1. amorphous In-Zn mixed oxide with a molar In-to-Zn ratio of 1:3, O atom (bonded to 2 In and 2 Zn; 3.74 Å from the defect) at interstitial H (charge -1; as H on metal; nearest metals Zn at 1.6 Å, Zn at 1.7 Å, Zn at 2.0 Å, Zn at 2.6 Å and Zn at 3.4 Å): r²SCAN (remark: not checked against measurements; a learned potential made the glass; usually not the lowest form at this charge; without the cell's charged background, about 0.2 eV higher per unit of positive charge; with the core hole its sign may differ) ΔE_B(O 1s, initial state) with respect to the pristine-film O average 0.20 eV, change in the atom's initial-state O 1s binding energy on introducing the defect 0.15 eV
2. amorphous In-Ga-Zn oxide (In:Ga:Zn = 3:1:1), O atom (bonded to 1 In and 2 Ga; 3.79 Å from the defect) at interstitial H (charge +1; as a hydroxyl; nearest metals Zn at 2.3 Å, Zn at 2.5 Å, In at 2.6 Å, In at 2.8 Å and In at 2.8 Å): r²SCAN (remark: not checked against measurements; a learned potential made the glass; includes a lasting rearrangement of the glass; without the cell's charged background, about 0.2 eV higher per unit of positive charge; with the core hole its sign may differ) ΔE_B(O 1s, initial state) with respect to the pristine-film O average 0.22 eV, change in the atom's initial-state O 1s binding energy on introducing the defect 0.37 eV
3. amorphous In-Ga-Zn oxide (In:Ga:Zn = 3:2:1), O atom (bonded to 3 In and 1 Ga; 2.99 Å from the defect) (the higher in shift of 2 such) at an O vacancy (charge 0; the missing O was bonded to 3 In and 1 Ga; nearest metals In at 1.9 Å, In at 2.1 Å, In at 2.4 Å, Ga at 2.4 Å and Ga at 3.7 Å): r²SCAN (remark: not checked against measurements; a learned potential made the glass; it may ionize in a larger cell; with the core hole its sign may differ) ΔE_B(O 1s, initial state) with respect to the pristine-film O average -0.03 eV, change in the atom's initial-state O 1s binding energy on introducing the defect -0.08 eV
4. amorphous In-Ga-Zn-O (In:Ga:Zn = 2:1:2), O atom (bonded to 1 In and 3 Zn; 3.64 Å from the defect) at an O vacancy holding one H (charge +1; as H on metal; the missing O was bonded to 2 Ga and 1 Zn; nearest metals Ga at 1.7 Å, Zn at 2.1 Å, Ga at 2.8 Å, Zn at 2.9 Å and In at 3.4 Å): r²SCAN (remark: not checked against measurements; a learned potential made the glass; includes a lasting rearrangement of the glass; without the cell's charged background, about 0.2 eV higher per unit of positive charge; with the core hole its sign may differ) ΔE_B(O 1s, initial state) with respect to the pristine-film O average 0.30 eV, change in the atom's initial-state O 1s binding energy on introducing the defect 0.13 eV